{"formula": "MgAl2Se4", "sg": "R-3m, rhombohedral", "xc": "r2SCAN+rVV10", "a-axis thermal pressure coefficient at room temperature [MPa/K]": 1.2, "thermal pressure slope ∂Pth/∂T along b at room temperature [MPa/K]": 1.2, "compressive thermal stress along c per unit temperature rise in a fixed cell at room temperature [MPa/K]": 0.61}